Calculated properties

According to TPSS, trimolybdenum phosphide (Mo3P) in No. 121 has an electronic DOS in a window of about ±0.4 eV centered on the Fermi energy of 0.694 states/eV per atom.
According to DFT-LDA, SbB5N6 in No. 38 (remark: doubtful) has an electronic DOS in a window of about ±0.4 eV centered on the Fermi energy of 0.230 states/eV per atom.
At the DFT (PBEsol) level, beta-Cu2P2O7 in C2/m shows an electronic DOS in a window of about ±0.4 eV centered on the Fermi energy of 0.206 states/eV per atom, a spin polarisation in the vicinity of the Fermi level of -9.18 % and a max. atomic spin moment m_s of 0.576 μB.
According to DFT (PBEsol), ordered Cs0.5Rb0.5Os2O6 in No. 119 (biaxially strained by -3% in the (001) plane, cell otherwise fixed) has an electronic DOS in a window of about ±0.4 eV centered on the Fermi energy of 0.491 states/eV per atom, an E_strained − E_unstrained of 25.23 meV atom⁻¹ and a mean in-plane stress σ_∥ (positive = tensile) of -10.17 GPa.
At the rev-vdW-DF2 level, Sc2Ge2Te5 in No. 164 (P-3m1 atomic arrangement with 14% mixed pairs) shows an electronic DOS in a window of about ±0.4 eV centered on the Fermi energy of 0.213 states/eV per atom and a relative energy vs. the P-3m1 ordering with 29% heteroatomic pairs of -10.34 meV atom⁻¹.
At the DFT (PBE) level, Ru11Mo in No. 25 (+3% strain along the [100] axis, no transverse cell relaxation) shows an electronic DOS in a window of about ±0.4 eV centered on the Fermi energy of 0.900 states/eV per atom, an E_strained − E_unstrained of 18.77 meV atom⁻¹ and a uniaxial stress (tension positive) of 14.11 GPa.
At the DFT (PBE) level, Cd3MnO4 in No. 221 (uniaxially strained by -1.5% along [001]) shows an electronic DOS in a window of about ±0.4 eV centered on the Fermi energy of 0.062 states/eV per atom and a max. atomic spin moment m_s of 4.547 μB.
At the DFT (PBEsol) level, alpha-molybdenum diboride in No. 191 shows an electronic DOS in a window of about ±0.4 eV centered on the Fermi energy of 0.484 states/eV per atom.
At the DFT (PBE) level, NiCo2S4 in Fd-3m (+1.5% uniaxial strain along [001]) shows an electronic DOS in a window of about ±0.4 eV centered on the Fermi energy of 0.543 states/eV per atom.
At the DFT (PBE) level, breathing pyrochlore CuGaCr4S8 (+2% strain along the [111] axis, no transverse cell relaxation) (remark: doubtful) shows an electronic DOS in a window of about ±0.4 eV centered on the Fermi energy of 0.105 states/eV per atom, a spin polarisation in the vicinity of the Fermi level of 43.66 % and a uniaxial stress (tension positive) of 2.970 GPa.
At the AM05 level, Nb3W3Co6Ag in No. 8 shows an electronic DOS in a window of about ±0.4 eV centered on the Fermi energy of 1.105 states/eV per atom.
At the PBE+D3(BJ) level, W3PtS2Se6 in No. 156 shows an electronic DOS in a window of about ±0.4 eV centered on the Fermi energy of 0.232 states/eV per atom.
According to r2SCAN+D4, AlB2Sb3 in No. 187 has an electronic DOS in a window of about ±0.4 eV centered on the Fermi energy of 0.310 states/eV per atom.
At the DFT (PBEsol) level, Nb2ZrN3 in No. 10 shows an electronic DOS in a window of about ±0.4 eV centered on the Fermi energy of 0.411 states/eV per atom.
According to DFT (PBE), In6PAs2Sb3 in No. 8 (biaxially strained by +1% in the (100) plane, cell otherwise fixed) has an electronic DOS in a window of about ±0.4 eV centered on the Fermi energy of 0.444 states/eV per atom, an E_strained − E_unstrained of 0.859 meV atom⁻¹ and a mean in-plane stress σ_∥ (positive = tensile) of 0.890 GPa.
At the DFT-LDA level, TaMoSe4 in No. 59 (remark: doubtful) shows an electronic DOS in a window of about ±0.4 eV centered on the Fermi energy of 0.473 states/eV per atom.